{"compound": "Mg at the Σ13 (510)[001] STGB in bcc Mo", "system": "replacing molybdenum 2.2 Å from the grain-boundary plane, one solute atom for every 0.76 nm²", "method": "r²SCAN", "remark": "this method missed its lab check", "E_seg relative to a substitutional site in bulk Mo (negative if bound) [eV]": -0.20}